Simulation summary

[HSE06 hybrid DFT] zinc on the aluminum site near the interface of a-Al₂O₃ on a-InGa₃Zn₂O₈, 4.8 Å from interface 2 in a-Al₂O₃, coordinated by 5 O (remark: one site in one model; shallow levels aren't counted; a stable charge may be missing): stable defect charge from VBM to CBM of amorphous InGa₃Zn₂O₈ = -1 e
[TASK] Hf on Ga's site near the interface of amorphous HfO2 on amorphous InGa3Zn2O8, 0.7 Å into the amorphous InGa3Zn2O8 from interface 2, at a site bonded to 4 O (remark: one site in one model; shallow levels aren't counted): stable defect charge from VBM to CBM of amorphous InGa₃Zn₂O₈ = 1 e